When an O atom (bonded to 1 In and 2 Ga; 2.91 Å from the defect) at interstitial H (charge -1; as H on metal; nearest metals Ga at 1.6 Å, Zn at 1.7 Å, In at 3.3 Å, Ga at 3.4 Å and In at 3.4 Å) in a-InGaZnO4 at a low density of 5.24 g/cm³ is calculated with HSE06 on r2SCAN geometries (remark: such values missed their lab check; a learned potential made the glass; usually not the lowest form at this charge), the ¹⁷O quadrupolar coupling constant C_Q is 4.91 MHz.